Crystal, Space group, System, Method, Remark, Result, lab value
Sc10C5Sb4HF, "P-3m1, trigonal", -, r2SCAN, -, volume per atom 16 A^3/atom, -
ordered Cd0.25Zn0.75O, "Pmn21, orthorhombic", -, r2SCAN+rVV10, -, volume per atom 13 A^3/atom, -
ZnSeO3, "Pbca, orthorhombic", -, DD-r2SCANH with spin-orbit coupling, -, calculated VBM–CBM gap 7.1 eV, -
(001) Rh4Pd4Zn6Te surface, "P4mm, tetragonal", -, the study of adsorption in HSE06 (starting from r2SCAN's structures), -, energy of hydrogen adsorption with the Heyd–Scuseria–Ernzerhof (HSE06) functional -0.26 eV, -
Y6Mg22Zr, "R3m, rhombohedral", -, r2SCAN, -, calculated density 2.66 g/cm3; energy above the convex hull of competing phases 48 meV atom⁻¹; cohesive energy Ec 2.39 eV per atom; electronic density of states at the Fermi level N(EF) 0.62 per eV per atom, -
KTi2S4, "P21/m, monoclinic", -, r2SCAN, the magnetic order is undecided, largest local moment 0.40 μB; magnetisation μ0M 0.07 T; Fermi-level spin polarization magnitude 90 %; magnetic energy difference ΔE = E_other − EFM (lowest-energy other order) 0.0 meV per magnetic atom, -
Ca3EuCl4F4, "P4mm, tetragonal", He_i, r2SCAN, -, binding energy Eb of one inserted He atom -1.09 eV; relaxation volume of one He interstitial 12.3 Å3; ΔM_tot of the cell on adding one He atom 0.00 μB, -
(01-12) Sr4TiO6 surface, "R-3c, rhombohedral", -, r2SCAN, "on (01−12), C next to Sr, H to O", final-state energy for CH4 dissociation onto adjacent sites (r2SCAN) -0.21 eV, -
Na2Si2O5, "P2/c, monoclinic", -, r2SCAN+rVV10, -, calculated density 2.42 g/cm3; energy above the convex hull of competing phases 21 meV atom⁻¹; cohesive energy Ec 5.64 eV per atom, Na2Si2O5 (phase not stated): density = 2.496 g/cm³
BeGeO3, P63cm, -, r2SCAN, -, "energy of the next band above the CBM at the same k-point, relative to the CBM 0.87 eV; minimum VB1–VB2 splitting over states near the VBM 0.00 eV; minimum eigenvalue of the hole effective-mass tensor 3.75 m0; mh* along the heaviest direction 6.27 m0; abs(Ev↑ − Ev↓) 0.00 eV; separation ΔE between the top valence band and the next lower band at the hole band edge 0.12 eV", -
ordered Mg0.5Cd0.5Te0.5S0.5, "I4/mmm, tetragonal", -, r2SCAN, -, magnetic moment per atom 0.0 μB/atom, -
(110) SiTe2 surface, "Ibam, orthorhombic", -, r2SCAN+rVV10, -, E_vac − E_VBM 5.2 eV, -
VRu3, R-3m, -, r2SCAN, -, calculated density 10.88 g/cm3; energy above the convex hull of competing phases 153 meV atom⁻¹; cohesive energy Ec 5.93 eV per atom; electronic density of states at the Fermi level N(EF) 1.00 per eV per atom, -
BiVO4, "I41/acd, tetragonal", -, HSE06, -, "calculated smallest direct band-gap energy Eg,dir 4.11 eV", -
MnTi7O16, Pmm2, -, r2SCAN, -, volume per atom 11 A^3/atom, -
ordered SrSmGa0.75Al0.25O4, "P4mm, tetragonal", -, r2SCAN, -, conduction-band density of states effective mass 0.49 m0; hole density-of-states effective mass 7.15 m0; r2SCAN-calculated average mh* 1.84 m0; minimum energy separation to the next conduction band for states near the CBM 0.60 eV; lightest principal electron mass 0.33 m0; m*e along the heaviest axis 1.45 m0, -
CuCoO2, P63/mmc, -, HSE06, -, "calculated smallest direct band-gap energy Eg,dir 3.14 eV", -
Ta5Se2, "I4/mmm, tetragonal", -, r2SCAN+rVV10, -, compression modulus 90 GPa, -
La4Pd2I3, "P-3m1, trigonal", -, r2SCAN+rVV10, -, volume per atom 34 A^3/atom, -
Zr4Pb3C2, "P3m1, trigonal", -, r2SCAN, -, calculated density 9.33 g/cm3; energy above the convex hull of competing phases 107 meV atom⁻¹; cohesive energy Ec 5.76 eV per atom; electronic density of states at the Fermi level N(EF) 0.34 per eV per atom, -
ThRu2Si2, "I4/mmm, tetragonal", -, "r2SCAN, from the Fermi surface", -, directionally averaged Drude plasma energy 4.51 eV, -
Hf3In2C2, "P-3m1, trigonal", -, r2SCAN, -, shear modulus of elasticity 69.6 GPa; elastic modulus (E) 178 GPa, -
RbSc3O5, "C2/m, monoclinic", -, r2SCAN+rVV10, -, volume per atom 14 A^3/atom, -
CaMgS2, "Pmmn, orthorhombic", -, r2SCAN, -, magnetic moment per atom 0.0 μB/atom, -
CuAlI4, "P-43n, cubic", -, HSE06, -, calculated VBM–CBM gap 4.1 eV, -
LuUO4, R-3m, -, r2SCAN, -, volume per atom 12 A^3/atom, -
BiHf23O48, "Imm2, orthorhombic", -, r2SCAN, -, E_f -3.6 eV per atom, -
LiMgRhF6, "P42nm, tetragonal", -, r2SCAN, -, E_f -2.8 eV per atom, -
SiC, "Pbca, orthorhombic", -, "a calculation of effective masses (r2SCAN on HSE06's structure, without spin-orbit coupling)", -, "energy of the lowest opposite-spin conduction state above the conduction band minimum 0.00 eV; energy of the next band above the CBM at the same k-point, relative to the CBM 0.55 eV; minimum VB1–VB2 splitting over states near the VBM 0.16 eV; minimum eigenvalue of the hole effective-mass tensor 0.51 m0; mh* along the heaviest direction 1.43 m0; abs(Ev↑ − Ev↓) 0.00 eV", "SiC (4H, P63mc): hole mass = 1 m_e (density-of-states)"
(H3O)HgF3, R-3, (0001) surface, r2SCAN+rVV10, -, ionization potential (semilocal DFT) 8.26 eV; depth of the conduction band minimum below the vacuum level in semilocal DFT 5.41 eV, -
(100) ordered Ba0.5Sr1.5GaNbO6 surface, "P42/mcm, tetragonal", -, r2SCAN, -, specific surface energy 1.2 J/m2, -
PbZrO3, Pnma, -, r2SCAN, -, shear modulus of elasticity 71 GPa; elastic modulus (E) 186 GPa, -